Simulation summary

transition-state theory on r2SCAN+rVV10 predicts that the reaction Ge2H6(g) → GeH3* + GeH3* (dissociative adsorption; GeH3 goes to the Ge atom and GeH3 to the Si atom) at two neighbouring rebonded atoms at a step's foot (bare Si and bare Ge) on H-covered Si(001)-(2×1) with rebonded SB step edges, apart from the reacting sites (surface supercell of 4.73 nm²) (remark: this method missed its lab check on barriers) has a log10 of the rate constant in s⁻¹ from the adsorbed state at 800 °C of 9.9 and a log10 of the rate constant in s⁻¹ from the adsorbed state at 1000 °C of 10.3. transition-state theory on HSE06-D3(BJ)//r2SCAN+rVV10 predicts that the etch step (*O)3Si(CH3) + HF(g) + NH3(g) → (*O)2SiF(CH3) + *OH + NH3(g) (HF breaking the Si-O back bond, with NH3 as the proton's relay) on amorphous SiO2 with 4.1 Si-CH3 per nm² (at the Si that starts bonded to O at 1.62, O at 1.64, O at 1.67 and C at 1.85 Å, whose 1.62 Å bond breaks, 1.45 nm² cell) (remark: r2SCAN+rVV10 missed its lab check on barriers; may include the release of crowding strain; one patch of a glass that a learned potential made; one site of one small amorphous model; the products lie above the transition state) has a log10 of the rate constant in s⁻¹ for reaction from the adsorbed state at 25 °C of -0.7, a log10 of the rate constant in s⁻¹ for reaction from the adsorbed state at 250 °C of 4.5 and a log10 of the rate constant in s⁻¹ for reaction from the adsorbed state at 600 °C of 7.3. transition-state theory on ωB97M-V//r2SCAN+rVV10 predicts that the ligand transfer F* + AlCl(CH3)2 → Cl* + AlF(CH3)2, which hands Cl to a top Hf atom (originally bonded to 6 F) on HfF4 (100) (cell area 1.52 nm²) (remark: r2SCAN+rVV10 missed its lab check on barriers; a higher saddle may lie on the way; a lower path may exist; the products lie above the transition state) has a log10 of the rate constant (s⁻¹) from the adsorbed state at 150 °C of 9.8, a log10 of the rate constant (s⁻¹) from the adsorbed state at 250 °C of 10.3 and a log10 of the rate constant (s⁻¹) from the adsorbed state at 350 °C of 10.7. transition-state theory on r2SCAN+rVV10 predicts that the etch step *MoOCl2 + *Cl → MoOCl3(g) (the Mo is an adatom, and takes Cl from the terrace) on Mo(110) with 5.4×10¹⁴ Cl/cm² on its terrace (cell area 1.12 nm²) (remark: not checked against measurements; a structure isn't fully relaxed; the products lie above the transition state; the saddle may be that of another motion) has a log10 of the rate constant (s⁻¹) from an intermediate at 25 °C of 6.1, a log10 of the rate constant (s⁻¹) from an intermediate at 250 °C of 8.9 and a log10 of the rate constant (s⁻¹) from an intermediate at 600 °C of 10.4. transition-state theory on RPBE//r2SCAN+rVV10 gives the etch step *AlBr2 + *Br → AlBr3(g) (the Al is an adatom, and takes Br from the terrace) on RuAl(110) with a terrace Br coverage of 4.0 nm⁻² (cell area 1.00 nm²) (remark: not checked against measurements; its electronic state is in doubt; r2SCAN+rVV10's magnetism here may be an artefact; the products lie above the transition state) a log10 of the rate constant for crossing the barrier (in s⁻¹) at 25 °C of 9.0, a log10 of the rate constant for crossing the barrier (in s⁻¹) at 250 °C of 10.4 and a log10 of the rate constant for crossing the barrier (in s⁻¹) at 600 °C of 11.2. transition-state theory on r2SCAN+rVV10 gives the etch step (*Si)2(*SiH)SnF + HF(g) + H2O(g) → (*Si)2SnF2 + *SiH2 + H2O(g) (HF breaking the Sn-Si dimer bond, with H2O as the proton's relay; Sn in place of the reacting Si atom) on H-terminated Si(100)-(2×1) (one H per dimer atom) (in-plane cell area of 1.18 nm²) (remark: this method missed its lab check on barriers) a log10 of the rate constant in s⁻¹ for reaction from the adsorbed state at 25 °C of -7.9, a log10 of the rate constant in s⁻¹ for reaction from the adsorbed state at 250 °C of 0.7 and a log10 of the rate constant in s⁻¹ for reaction from the adsorbed state at 600 °C of 5.2. transition-state theory on HSE06-D3(BJ)//r2SCAN+rVV10 gives the reaction BH2* → BH* + H* (decomposition of an adsorbed fragment; the group's H moves to a surface Ge atom that is three or more bonds from its site, and its B atom bonds to a surface Ge atom that is two bonds from its site) at the two atoms of one dimer (Ge-BH2 and Ge-H) on otherwise clean Ge(001)-2×1 (2.56 nm² cell) (remark: r2SCAN+rVV10 missed its lab check on barriers; a state with two lone dangling bonds may have a lower, spin-polarized form; the surface rearranged as it relaxed) a log10 of the rate constant in s⁻¹ at 300 °C of -4.7, a log10 of the rate constant in s⁻¹ at 400 °C of -2.0 and a log10 of the rate constant in s⁻¹ at 500 °C of 0.0. transition-state theory on ωB97M-V//r2SCAN+rVV10 with a CCSD(T) cluster correction predicts that the reaction SiH2(g) + CH3* → CH2(SiH3)* (insertion in a surface bond) at a surface C atom at a step's edge on otherwise H-passivated 4H-SiC(0001) surface with bilayer-high steps (neighbouring C atom carrying H, lateral cell area 2.62 nm²) (remark: not checked against measurements) has a log10 of the rate constant in s⁻¹ from the adsorbed state at 1100 °C of 8.0, a log10 of the rate constant in s⁻¹ from the adsorbed state at 1350 °C of 8.7 and a log10 of the rate constant in s⁻¹ from the adsorbed state at 1600 °C of 9.2. transition-state theory on rev-vdW-DF2//r2SCAN+rVV10 predicts that the reaction N-AlMe(OiPr)* + NH3 → N-Al(NH2)(OiPr)* + CH4 (co-reactant's ligand exchange; following N-H* + AlMe2(OiPr) → N-AlMe(OiPr)* + CH4; the grafted Al is bonded to one N and two NH2 of the surface) on β-Si3N4(0001) with 6.0 NH2 and 6.0 NH per nm² (1.50 nm² cell) (remark: r2SCAN+rVV10 missed its lab check on barriers; a lower path may exist) has a log10 of the rate constant in s⁻¹ from the adsorbed state at 300 °C of 3.9 and a log10 of the rate constant in s⁻¹ from the adsorbed state at 400 °C of 5.2. transition-state theory on RPBE//r2SCAN+rVV10 gives the reaction B (second layer) + Ge (top layer) → B (top layer) + Ge (second layer) (direct exchange between the top two layers; the two bonded atoms swap places directly, with no adatom or vacancy to help) on bare germanium (001) wafer surface, 2×1 reconstructed (surface supercell of 2.56 nm²) (remark: not checked against measurements; a bare dimer is flat rather than buckled in some state) a log10 of the rate constant in s⁻¹ at 300 °C of -2.5, a log10 of the rate constant in s⁻¹ at 400 °C of -0.1 and a log10 of the rate constant in s⁻¹ at 500 °C of 1.7. transition-state theory on r2SCAN+rVV10 predicts that the reaction C2H5* → H* + C2H4(g) (β-hydride elimination; the group's β H atom goes to a surface Ga atom that is two bonds from its site) at two neighbouring top atoms (Ga-C2H5 and Ga-H) on H-terminated GaN(0001) apart from the reaction site (3/4 ML H, 1.05 nm² supercell) (remark: not checked against measurements; the products lie above the transition state) has a log10 of the rate constant in s⁻¹ at 700 °C of 8.1, a log10 of the rate constant in s⁻¹ at 900 °C of 8.9 and a log10 of the rate constant in s⁻¹ at 1100 °C of 9.6. transition-state theory on rev-vdW-DF2//r2SCAN+rVV10 gives the reaction SiHCl3(g) → SiHCl2* + Cl* (dissociative adsorption) at the two atoms of one dimer (bare Si and bare Si) on Si(001)-(2×1) with spectator H adatoms and a single Sb atom buried directly below the reaction site (surface supercell of 2.36 nm²) (remark: r2SCAN+rVV10 missed its lab check on barriers; a lower path may exist) a log10 of the rate constant in s⁻¹ from the adsorbed state at 800 °C of 10.6 and a log10 of the rate constant in s⁻¹ from the adsorbed state at 1000 °C of 10.9. transition-state theory on r2SCAN+rVV10 predicts that the reaction (O)2Hf(NMe2)2* + H2O → (O)2Hf(NMe2)(OH)* + HNMe2 (co-reactant's ligand exchange; following O-H* + Hf(NMe2)4 → O-Hf(NMe2)3* + HNMe2 and then O-H* + O-Hf(NMe2)3* → (O)2Hf(NMe2)2* + HNMe2; the grafted Hf is bonded to four O of the surface) on hydroxylated monoclinic HfO2(-111) surface with terminal and bridging OH densities of 2.3 and 2.3 nm⁻², respectively (surface supercell of 1.31 nm²) (remark: this method missed its lab check on barriers; the barrier may be largely the molecule's release from another site; the products lie above the transition state) has a log10 of the rate constant in s⁻¹ from the adsorbed state at 100 °C of 2.9, a log10 of the rate constant in s⁻¹ from the adsorbed state at 200 °C of 5.0, a log10 of the rate constant in s⁻¹ from the adsorbed state at 300 °C of 6.4 and a log10 of the rate constant in s⁻¹ from the adsorbed state at 400 °C of 7.4. transition-state theory on r2SCAN+rVV10 gives the reaction Cl* + SiMe3* → SiMe3Cl (ligand's removal by a reducing agent's fragment; following SiMe3Cl → SiMe3* + Cl*; the grafted Si is bonded to one Al of the surface) on bare Al(111) (1.10 nm² cell) (remark: not checked against measurements) a log10 of the rate constant in s⁻¹ at 100 °C of -5.0, a log10 of the rate constant in s⁻¹ at 200 °C of -1.4, a log10 of the rate constant in s⁻¹ at 300 °C of 1.0 and a log10 of the rate constant in s⁻¹ at 400 °C of 2.6. transition-state theory on ωB97M-V//r2SCAN+rVV10 gives the ligand transfer F* + Si(CH3)4 → CH3* + SiF(CH3)3, which hands CH3 to a top Al atom (originally bonded to 3 O and 3 F) on fluorinated α-Al2O3(0001), with 15.3 F per nm² (1.37 nm² cell) (remark: r2SCAN+rVV10 missed its lab check on barriers; a surface atom is also pulled from its site) a log10 of the rate constant (s⁻¹) from the adsorbed state at 150 °C of -25.7, a log10 of the rate constant (s⁻¹) from the adsorbed state at 250 °C of -18.2 and a log10 of the rate constant (s⁻¹) from the adsorbed state at 350 °C of -13.1. transition-state theory on HSE06-D3(BJ)//r2SCAN+rVV10 predicts that the reaction H* + H* → H2(g) (recombinative desorption) at two top atoms that surface each other across a trough (Al-H and N-H) on otherwise adsorbate-free AlN(10-10) surface (surface supercell of 1.23 nm²) (remark: r2SCAN+rVV10 missed its lab check on barriers; the products lie above the transition state) has a log10 of the rate constant in s⁻¹ at 1100 °C of 8.8, a log10 of the rate constant in s⁻¹ at 1350 °C of 9.5 and a log10 of the rate constant in s⁻¹ at 1600 °C of 10.0.